## clean GaAs(110) surface after uptake of 4.4 O atoms/nm², 1.35 nm² surface cell
r2SCAN+rVV10 results
remark: a rebuilt layer, which a real surface needn't reach; from a provisional projection
baseline mean ICOHP per surviving Ga–As back bond, prior to modification, surface Ga that goes on to bond 1 added O: -4.89 eV
final-state average ICOHP of the unbroken back bonds to As of surface Ga atoms having 1 added O neighbours: -4.97 eV